Calculated properties

According to r2SCAN+rVV10, Ti(NMe2)4 adsorbed on GaN(0001), with OH on three in four of the top Ga atoms and H2O on the rest (adsorbed as the whole molecule, 0.95 per square nanometre) (remark: not checked against measurements; the slab has an unscreened polarization field; the surface is metastable, as it has a lower form; at best metastable, as a reacted form is lower in r2SCAN+rVV10) has an E_ads (negative for stable adsorption) of -0.81 eV.
At the ωB97M-V//r2SCAN+rVV10 level, the PH₃/H-diamond(111) adsorption system (one H per top C atom) (adsorbed as the whole molecule, 1.14 per square nanometre) (remark: not checked against measurements) shows an E_ads (negative for stable adsorption) of -0.20 eV.
At the optB88-vdW//rev-vdW-DF2 level, CH₃CH(CH₃)OH adsorbed on the Rh(111) surface with 1.9 preadsorbed acetylacetonate ligands per nm² (1.57 nm² cell, acac: acetylacetonate) (remark: the same calculation in rev-vdW-DF2 missed its lab check on clean surfaces) shows an adsorption energy (negative values indicate binding) of -1.22 eV.
At the RPBE//rev-vdW-DF2 level, CH₃* on Al/Co-terminated CoAl(110) precovered with 4.4 AlCl/nm² (lateral cell area: 0.91 nm²) (remark: the same calculation in rev-vdW-DF2 missed its lab check on clean surfaces) shows an adsorption energy (negative values indicate binding) of -1.62 eV and a change in adsorption energy relative to the clean surface (positive = weaker binding) of 0.07 eV.
At the optB88-vdW//rev-vdW-DF2 level, SiH2Cl2 adsorbed on Ni-terminated δ-Ni2Si(100) (axes b < a < c) precovered with 5.7 Cl per nm² (1.05 nm² cell) (remark: the same calculation in rev-vdW-DF2 missed its lab check on clean surfaces; the layer rearranges into a higher form than its reference, and a lower one may exist) shows an adsorption energy (negative values indicate binding) of -1.21 eV.
According to ωB97M-V//r2SCAN+rVV10, OH on fluorinated anatase-phase TiO₂(001) carrying 4.7 singly bonded terminal F per nm² (adsorbed as the whole molecule, 0.78 per square nanometre) (remark: not checked against measurements; the real surface's reconstruction is left out) has an E_ads (negative for stable adsorption) of -0.86 eV.
At the RPBE//rev-vdW-DF2 level, the AlH(CH₃)₂ adsorbate on the Al/Ru-terminated RuAl(110) facet (remark: the same calculation in rev-vdW-DF2 missed its lab check; some starts fell apart, so it may be short-lived) shows an adsorption energy (negative values indicate binding) of -1.97 eV and an E_form (ref. Al(s), CH₄(g), H₂(g)) of -0.16 eV.
According to RPBE-D3//r2SCAN+rVV10, SiMe3Cl adsorbed on bare amorphous HfO2 (adsorbed as the whole molecule, 0.84 per square nanometre) (remark: not checked against measurements; one small patch, and a learned potential made the glass; at best metastable, as a reacted form is lower in r2SCAN+rVV10) has an E_ads (negative for stable adsorption) of -0.88 eV.
According to r2SCAN+rVV10//rev-vdW-DF2, SiH₃Cl(ads) on NbSi₂(10-12) (Si-term., 7.8 CH₃O/nm² preadsorbed) (lateral cell area: 1.53 nm²) (remark: the same calculation in rev-vdW-DF2 missed its lab check on clean surfaces; the surface itself rearranges; an adsorbed state may be short-lived; it may split as it lands) has an adsorption energy (negative values indicate binding) of -0.25 eV.
At the ωB97M-V//r2SCAN+rVV10 level, SiH2(NHtBu)2 adsorbed on hydroxylated bixbyite In2O3(111), with 3.4 bridging OH per nm² (adsorbed as the whole molecule, 0.56 per square nanometre) (remark: not checked against measurements; at best metastable, as a reacted form is lower in r2SCAN+rVV10) shows an E_ads (negative for stable adsorption) of -1.94 eV.
According to r2SCAN+rVV10, O₂ on Cl-precovered Cu(100) c(2×2) (0.5 ML Cl, fourfold hollow sites) (adsorbed as the whole molecule, 0.99 per square nanometre) (remark: not checked against measurements) has an E_ads (negative for stable adsorption) of -0.12 eV.
At the r2SCAN+rVV10 level, octafluorocyclobutane adsorbed on bare InP(110) (adsorbed as the whole molecule, 0.68 per square nanometre) (remark: this method missed its lab check) shows an E_ads (negative for stable adsorption) of -0.47 eV.
At the RPBE//rev-vdW-DF2 level, the (CH₃)₂NNH₂ adsorbate on the Ru(0001) slab with a pre-existing adlayer of 1.9 Cp rings/nm² (lateral cell area: 1.59 nm²) (remark: the same calculation in rev-vdW-DF2 missed its lab check on clean surfaces) shows an adsorption energy (negative values indicate binding) of 0.23 eV.
According to RPBE//rev-vdW-DF2, RuO₄ on Ru/Si-terminated RuSi(110) (CsCl type) with 4.1 I/nm² precoverage (lateral cell area: 0.97 nm²) (remark: the same calculation in rev-vdW-DF2 missed its lab check on clean surfaces; the surface itself rearranges; the layer rearranges into a higher form than its reference, and a lower one may exist) has an adsorption energy (negative values indicate binding) of -1.47 eV and a change in adsorption energy relative to the clean surface (positive = weaker binding) of 1.68 eV.
According to RPBE//rev-vdW-DF2, AlH(CH3)2 adsorbed on Al/Ir-terminated IrAl(110) precovered with 15.6 Ir per nm² (1.02 nm² cell) (remark: the same calculation in rev-vdW-DF2 missed its lab check on clean surfaces; a bond is so stretched that an adsorbate may be little more than its pieces; a pose with a barely broken bond is lower; an adsorbed state may be short-lived; it may split as it lands) has an adsorption energy (negative values indicate binding) of -2.41 eV.
According to rev-vdW-DF2, H₂O on the Al/Rh-terminated (110) surface of RhAl at an initial O coverage of 8.9 atoms nm⁻² (lateral cell area: 1.01 nm²) (remark: this method missed its lab check on clean surfaces; the surface itself rearranges; may include a further rebuilding of the surface) has an adsorption energy (negative values indicate binding) of -1.24 eV and a change in adsorption energy relative to the clean surface (positive = weaker binding) of -0.71 eV.
According to r2SCAN+rVV10//rev-vdW-DF2, N2H4 adsorbed on Mo(110) precovered with 1.1 PhMe per nm² (lateral cell area: 1.75 nm²) (remark: the same calculation in rev-vdW-DF2 missed its lab check on clean surfaces) has an adsorption energy (negative values indicate binding) of -1.64 eV.
According to rev-vdW-DF2, (CH₃)₂NNH₂(ads) on Pt(111) (remark: this method missed its lab check) has an adsorption energy (negative values indicate binding) of -1.74 eV and a formation energy E_f with respect to gaseous CH₄, NH₃ and H₂ of 1.65 eV.
At the RPBE-D3//r2SCAN+rVV10 level, W(CO)₆ on clean β-Si₃N₄(0001) (adsorbed as the whole molecule, 0.67 per square nanometre) (remark: not checked against measurements; the surface is metastable, as it has a lower form) shows an E_ads (negative for stable adsorption) of -3.81 eV.
According to ωB97M-V//r2SCAN+rVV10, WF₆ on fluorine-treated MgO(111), bridging F density 13.1 nm⁻² (adsorbed as the whole molecule, 1.09 per square nanometre) (remark: not checked against measurements) has an E_ads (negative for stable adsorption) of -0.26 eV.
According to r2SCAN+rVV10//rev-vdW-DF2, an adsorbed Cl atom on the Si-terminated Mo₃Si(110) surface precovered with 5.9 I atoms/nm² (lateral cell area: 1.35 nm²) (remark: the same calculation in rev-vdW-DF2 missed its lab check on clean surfaces) has an adsorption energy (negative values indicate binding) of -2.45 eV and a change in adsorption energy relative to the clean surface (positive = weaker binding) of 0.90 eV.
According to optB88-vdW//rev-vdW-DF2, F adatom on Ir(111) precovered with 23.3 B atoms per nm² (lateral cell area: 1.03 nm²) (remark: the same calculation in rev-vdW-DF2 missed its lab check on clean surfaces; the search may have missed a lower arrangement of the layer) has an adsorption energy (negative values indicate binding) of -5.58 eV and a change in adsorption energy relative to the clean surface (positive = weaker binding) of -1.97 eV.
At the r2SCAN+rVV10//rev-vdW-DF2 level, the CH₄ adsorbate on the Si/Ti-terminated Ti₅Si₃(0001) facet (remark: the same calculation in rev-vdW-DF2 missed its lab check; run without spin, with rev-vdW-DF2's change with spin added; the program warned about an electronic state) shows an adsorption energy (negative values indicate binding) of -0.28 eV.
At the HSE06-D3//r2SCAN+rVV10 level, CoCp(CO)2 adsorbed on Si0.5Ge0.5(100), with OH on each dimer's Si and H on its Ge, on alternate sides of the row (adsorbed as the whole molecule, 0.82 per square nanometre) (remark: not checked against measurements; one random arrangement of the alloy) shows an E_ads (negative for stable adsorption) of -0.71 eV.
According to RPBE-D3//r2SCAN+rVV10, TaCl₅ adsorption on fluorinated bixbyite Y₂O₃(111), bridging F coverage 3.1 nm⁻² (adsorbed as the whole molecule, 0.52 per square nanometre) (remark: not checked against measurements) has an E_ads (negative for stable adsorption) of -2.50 eV.
According to RPBE-D3//r2SCAN+rVV10, methanol adsorbed on clean InAs(110) (adsorbed as the whole molecule, 0.64 per square nanometre) (remark: the same calculation in r2SCAN+rVV10 missed its lab check) has an E_ads (negative for stable adsorption) of -0.68 eV.
According to optB88-vdW//rev-vdW-DF2, TaI5 adsorbed on Si-terminated TaSi2(10-12) precovered with 13.8 H per nm² (1.53 nm² cell) (remark: the same calculation in rev-vdW-DF2 missed its lab check on clean surfaces) has an adsorption energy (negative values indicate binding) of -1.46 eV.
At the r2SCAN+rVV10 level, B₂H₆ on Si(111) whose top Si atoms each carry one Cl (adsorbed as the whole molecule, 0.87 per square nanometre) (remark: not checked against measurements) shows an E_ads (negative for stable adsorption) of -0.19 eV.
At the RPBE-D3//r2SCAN+rVV10 level, HNMe2 adsorbed on AlN(10-10), with one NH2 on each top Al and one H on each top N (adsorbed as the whole molecule, 1.08 per square nanometre) (remark: not checked against measurements) shows an E_ads (negative for stable adsorption) of -0.50 eV.
At the vdW-DF2 level, TiN(111) with a full layer of F in place of the next N layer, with adsorbed OH (adsorbed as the whole molecule, 1.08 per square nanometre) (remark: not checked against measurements; an idealized termination; at best metastable, as a reacted form is lower in r2SCAN+rVV10; a bond of the surface opens) shows an E_ads (negative for stable adsorption) of -3.04 eV.
According to RPBE-D3//r2SCAN+rVV10, Hf(NMe2)4 adsorbed on hydroxylated tetragonal SrTiO3(001), SrO-ended, with 3.3 OH that bridge two Sr and 3.3 lattice OH per nm² (adsorbed as the whole molecule, 0.83 per square nanometre) (remark: not checked against measurements; the real surface's reconstruction is left out; the surface is metastable, as it has a lower form; a bond of the surface opens) has an E_ads (negative for stable adsorption) of -1.55 eV.
According to r2SCAN+rVV10//rev-vdW-DF2, Co(EtCp)2 adsorbed on Si-terminated CoSi2(111) precovered with 6.1 Co per nm² (lateral cell area: 1.49 nm²) (remark: the same calculation in rev-vdW-DF2 missed its lab check on clean surfaces; may include the slab's own magnetism) has an adsorption energy (negative values indicate binding) of -1.92 eV.